We ran r²SCAN on Cr4InS8 [F-43m, no. 216] and found that its E_f is -0.93 eV/atom.
We ran r²SCAN on YMoN3 [C2/c] and found that its E_f is -1.12 eV/atom.
We ran r²SCAN on ScIr2Si2 [I4/mmm] and found that its E_f is -1.06 eV/atom.
We ran r²SCAN+U on Ni5Li3O10 [P1, no. 1] and found that its E_f is -1.26 eV/atom.
When SrGa3Ge [I4mm] is calculated with r²SCAN, the E_f is -0.41 eV/atom.
When Ga2Sb2Te5 [P-3m1] is calculated with r²SCAN+rVV10, the E_f is -0.14 eV/atom.
When Mg2WO5 [Cmcm] is calculated with r²SCAN, the E_f is -2.66 eV/atom.
We ran r²SCAN on CrLaOSe2 [Pnma, no. 62] and found that its E_f is -2.17 eV/atom.
We ran r²SCAN on InZnON [Pmc2_1, no. 26] and found that its E_f is -0.82 eV/atom.
We ran r²SCAN+rVV10 on TiHfCN [R3m, no. 160] and found that its E_f is -1.55 eV/atom.
We ran r²SCAN0 on K2NiF4-type barium orthoplumbate and found that its E_f is -2.19 eV/atom.
When L12 TiPt3 [Pm-3m] is calculated with r²SCAN, the E_f is -0.92 eV/atom.
When NbSiSb [P4/nmm] is calculated with r²SCAN, the E_f is -0.46 eV/atom.
We ran HSE06+D3 on Cd4ZnTe5 [R3m] and found that its E_f is -0.47 eV/atom.
When MoKRb2Cl6 [Fm-3m, no. 225] is calculated with HSE, the E_f is -1.74 eV/atom.
When tetragonal platinum(II) oxide is calculated with r²SCAN, the E_f is -0.40 eV/atom. When it is measured, the formation enthalpy is -71.2 kJ/mol (298 K).
We ran r²SCAN on BiGa8As7 [F-43m, no. 216] and found that its E_f is -0.36 eV/atom.
When ScMgGa2 [P4/mmm] is calculated with r²SCAN, the E_f is -0.38 eV/atom.
When V4Mn5O12 [C2/c, no. 15] is calculated with r²SCAN+U, the E_f is -2.29 eV/atom.
When calcite-type scandium borate is calculated with r²SCAN, the E_f is -3.27 eV/atom.
We ran r²SCAN on TaAl11La6O28 [C2, no. 5] and found that its E_f is -3.47 eV/atom.
When ZnSr2Li2 [C2/c, no. 15] is calculated with r²SCAN+rVV10, the E_f is -0.05 eV/atom.
We ran r²SCAN+rVV10 on SnTl2TeSe4 [I4/mcm, no. 140] and found that its E_f is -0.37 eV/atom.
We ran r²SCAN on Ag2In2Te3Se [C2] and found that its E_f is -0.41 eV/atom.